crystal, system, method, remark, result
"a-Si2N2O with 1.7 NH2/nm², 3.4 OH/nm² and 3.4 NH/nm²", "surface N atom (bonded to 2 H, and to O of the adsorbate; donating an H bond to O; 0.7 Å above the adsorbate-free surface's top heavy atom) beside reacted O3 (split into O2 (on Si) and H2NO (with NH2 from the slab, with no bond to the surface)), adsorption density 0.85 nm⁻²", r2SCAN+rVV10, "one small patch, and a learned potential made the glass; the surface is metastable, as it has a lower form; other products may be lower", shortest bond length N-H 1.02 Å; longest bond length N-H 1.03 Å; bond length N-O (to the adsorbate) 1.25 Å; hydrogen-bond length from H to its acceptor (donated to O) 1.94 Å
"Si(100)(2×1) with 0.5 ML NH2 and 0.5 ML H paired on each dimer, with NH2 confined to one side of the row", "surface N atom (bonded to 2 H and Si, and to Al of the adsorbate; donating an H bond to N; level with the adsorbate-free surface's top heavy atom) beside intact adsorbed AlMe2(OiPr), adsorption density 0.85 nm⁻²", r2SCAN+rVV10, -, shortest bond length N-H 1.02 Å; longest bond length N-H 1.03 Å; bond length N-Si 1.82 Å; bond length N-Al (to the adsorbate) 2.02 Å; hydrogen-bond length from H to its acceptor (donated to N) 2.24 Å